{"compound": "Hf3Si3N8", "space_group": "#166", "method": "HSE06@PBE", "calculated bandgap energy [eV]": 2.56}